Calculated properties

When 2H graphite (carbon) is calculated with r2SCAN+rVV10 (remark: doubtful), the wavenumber of the lowest-lying optical phonon at the Brillouin zone centre (negative if imaginary) is 40.43 cm^-1.

When Ti4C3N [#221] (under uniaxial strain of +1.5% in the [001] direction) is calculated with DFT-PBEsol, the wavenumber of the lowest-lying optical phonon at the Brillouin zone centre (negative if imaginary) is 281.3 cm^-1.

When L10 NiZn [P4/mmm] is calculated with DFT-PBEsol, the wavenumber of the lowest-lying optical phonon at the Brillouin zone centre (negative if imaginary) is 244.2 cm^-1.

When B3AlP2Sb2 [#38] is calculated with PET-MAD-S 1.6 (machine-learned potential), the wavenumber of the lowest-lying optical phonon at the Brillouin zone centre (negative if imaginary) is 73.79 cm^-1.

We ran PW91 on B1 silver bromide (biaxially strained by +1% in the (111) plane, cell otherwise fixed) and found that its wavenumber of the lowest-lying optical phonon at the Brillouin zone centre (negative if imaginary) is 62.90 cm^-1.

We ran MACE-MPA-0+D3(BJ) (machine-learned potential) on In2PSb [P-4m2] and found that its wavenumber of the lowest-lying optical phonon at the Brillouin zone centre (negative if imaginary) is 50.04 cm^-1.

When Sr2ZrSnO6 [I4/m] is calculated with MACE-MPA-0+D3(BJ) (machine-learned potential), the wavenumber of the lowest-lying optical phonon at the Brillouin zone centre (negative if imaginary) is -80.15 cm^-1.

We ran DFT-r2SCAN on ordered Hf0.5Ti0.5O2 [#11] and found that its wavenumber of the lowest-lying optical phonon at the Brillouin zone centre (negative if imaginary) is 16.01 cm^-1, its average ε∞ is 3.345 and its directionally averaged long-wavelength refractive index is 1.829. In experiments on Hf0.5Ti0.5O2 (orthorhombic, Pbcn), the refractive index is 2.08 (film, at 550 nm, as deposited, XPS Hf:Ti 0.48:0.52).

When Ga2InYO6 [#8] is calculated with SevenNet-l3i5 (machine-learned potential), the wavenumber of the lowest-lying optical phonon at the Brillouin zone centre (negative if imaginary) is 73.11 cm^-1.

We ran PET-OMat-S+D3(BJ) (machine-learned potential) on Ga4Se3S [R3m] and found that its wavenumber of the lowest-lying optical phonon at the Brillouin zone centre (negative if imaginary) is 20.31 cm^-1.

When ordered AlP0.6As0.4 [#119] (under biaxial strain of -1.5% in the (110) plane) is calculated with DFT-PBEsol, the wavenumber of the lowest-lying optical phonon at the Brillouin zone centre (negative if imaginary) is 78.07 cm^-1, the average ε∞ is 8.732 and the directionally averaged long-wavelength refractive index is 2.955.

When Li5PH2 [P4/mmm] is calculated with PET-OMat-S+D3(BJ) (machine-learned potential), the wavenumber of the lowest-lying optical phonon at the Brillouin zone centre (negative if imaginary) is 253.5 cm^-1.

When Ga3SbPAs [#156] is calculated with PET-OMAD-S+D3(BJ) (machine-learned potential), the wavenumber of the lowest-lying optical phonon at the Brillouin zone centre (negative if imaginary) is 43.17 cm^-1.

We ran CHGNet 0.3.0 (machine-learned potential) on chalcopyrite magnesium silicon nitride (under biaxial strain of -2.4% in the (001) plane) and found that its wavenumber of the lowest-lying optical phonon at the Brillouin zone centre (negative if imaginary) is 250.4 cm^-1.

We ran DFT-PBE on Al2NiRu [#225] and found that its wavenumber of the lowest-lying optical phonon at the Brillouin zone centre (negative if imaginary) is 201.0 cm^-1.

We ran PET-OMat-S (machine-learned potential) on Rh2ThSi2 [#139] (under biaxial strain of +2.4% in the (100) plane) and found that its wavenumber of the lowest-lying optical phonon at the Brillouin zone centre (negative if imaginary) is 100.2 cm^-1.